DFT results

The point defect Vac_I^{0} (site 2 of 2) in rhombohedral I2OTh (space group R3m) (28-atom cell) was studied in r²SCAN+D3(BJ) (remark: doubtful), where its net spin moment of the cell equals 0.251 μB and its largest spin moment on one atom equals 0.020 μB.

The point defect Ni_Ga in 2H beta-GaSe (1 in 16) was studied in r²SCAN+D3(BJ), where its net spin moment of the cell equals 1 μB and its largest spin moment on one atom equals 0.818 μB.

The point defect Bi_Pt in MgAgAs-type GePtTi (25% Bi) was studied in PBEsol+SOC, where its net spin moment of the cell equals 3.028 μB, its largest spin moment on one atom equals 0.555 μB and its largest orbital moment on one atom, in size equals 0.009 μB.

Within GGA-PBEsol, the point defect Vac_Ag^{0} in orthorhombic AgAsCs2 (space group Cmcm) (32-atom cell) (remark: doubtful: the moment doesn't fit the electron count, so bands are partly filled on this k-mesh) is found to have a net spin moment of the cell of 0.671 μB and a largest spin moment on one atom of 0.123 μB.